Simulation summary

## FePt3Ni2 (P-1)
PBEsol+DMFT results
largest persistent d-electron local moment in the paramagnet: 2.834 μB
largest instantaneous d-shell moment m_inst: 2.990 μB